First-principles data

Formula  System  Functional  Remark  Result
N on O's site in amorphous In-Zn oxide (In:Zn = 1:2)  at an O site originally bonded to Zn at 1.86 Å, Zn at 1.90 Å, Zn at 1.90 Å, Fermi level at the conduction band minimum, against ½N2 and ½O2  DFT-HSE06  a learned potential made the glass; not checked against measurements, and a related check on crystals missed; a single hole may be bound too weakly; one site in one model  ΔEf (charge 0) 4.51 eV
SiCHCH2 adsorbed on Al-terminated θ-CuAl2(001)  -  r2SCAN+rVV10//rev-vdW-DF2  the same calculation in rev-vdW-DF2 missed its lab check  formation energy E_f with respect to gaseous CH4, SiH4 and H2 2.06 eV
CHCHCHC adsorbed on Rh(111) with an N precoverage of 4.0 nm⁻²  1.01 nm² cell  optB88-vdW//rev-vdW-DF2  the same calculation in rev-vdW-DF2 missed its lab check on clean surfaces; the layer rearranges into a higher form than its reference, and a lower one may exist  ΔEf [CH4(g)/H2(g) reference] 4.45 eV; coverage-induced change in adsorption energy from the clean surface (positive if weaker) 0.57 eV
W(C2H5)F adsorbed on the W (110) facet  -  optB88-vdW//rev-vdW-DF2  the same calculation in rev-vdW-DF2 missed its lab check  ΔE_form (ref. W(s), CH4(g), HF(g), H2(g)) -0.16 eV
V_W in a-Ta40W35Si25  mean over sites  DFT-r2SCAN  not checked against measurements; a learned potential made the glass; only 2 sites gave a value; sites were chosen for an easy hop of the host's atom  formation energy referenced to bulk W 1.68 eV
a-Ga-Zn-O (Ga:Zn = 2:1) containing an Cl_i defect  at a site where it rests at charge -1 as a chloride ion, with Cl bonded to Zn at 2.48 Å, Zn at 2.56 Å, Ga at 2.70 Å, Zn at 2.77 Å, Fermi level at the conduction band minimum, against ½Cl2  DD-PBE0  a learned potential made the glass; not checked against measurements; one site in one model  ΔEf (charge -1) -2.54 eV
SiBrCl2(ads) on Si-terminated MoSi2(112), tetragonal phase  -  r2SCAN+rVV10//rev-vdW-DF2  the same calculation in rev-vdW-DF2 missed its lab check  formation energy referenced to gas-phase HCl, SiH4, HBr and H2 -3.70 eV
molecular O2 at an interstitial site in a-InGaZnO4 generated with a cooling rate of 270 K/ps  at a site beside a void where it rests at charge 0 as a triplet O2 molecule, with O bonded to In at 2.60 Å, and O bonded to Zn at 2.37 Å, Fermi level at the conduction band minimum, against O2 gas  DD-PBE0  a learned potential made the glass; not checked against measurements, and a related check on crystals missed; without dispersion; one site in one model  ΔEf (charge 0) 1.41 eV; ΔEf (charge -1) -0.07 eV; ΔEf (charge -2) -1.07 eV
interstitial O in amorphous In-Ga oxide (In:Ga = 2:1)  at a site where it rests at charge 0 as a peroxide ion, with O bonded to Ga at 1.86 Å, In at 2.17 Å, and O bonded to In at 2.22 Å, In at 2.52 Å, Fermi level at the conduction band minimum, against ½O2  HSE06 (relaxed in HSE06)  a learned potential made the glass; not checked against measurements, and a related check on crystals missed; one site in one model; includes a lasting rearrangement of the glass  ΔEf (charge -2) -1.05 eV
Co(CO)2/CoSi2(110) with mixed Co/Si termination  -  optB88-vdW//rev-vdW-DF2  the same calculation in rev-vdW-DF2 missed its lab check; some starts fell apart, so it may be short-lived  ΔE_form (ref. Co(s), CH4(g), H2O(g), H2(g)) 2.24 eV
Al(CH3)2BrCl adsorbed on Al-terminated γ-TiAl(110)  -  optB88-vdW//rev-vdW-DF2  the same calculation in rev-vdW-DF2 missed its lab check  ΔE_form, energy zero set by solid Al and HBr, CH4, HCl and H2 gases -2.89 eV
Al(N(CH3)2) adsorbed on Al/Ni-terminated NiAl(110) precovered with 6.4 O per nm²  0.94 nm² cell  optB88-vdW//rev-vdW-DF2  the same calculation in rev-vdW-DF2 missed its lab check on clean surfaces; the search may have missed a lower arrangement of the layer  ΔE_form (ref. Al(s), CH4(g), NH3(g), H2(g)) -0.24 eV; coverage-induced change in adsorption energy from the clean surface (positive if weaker) -0.74 eV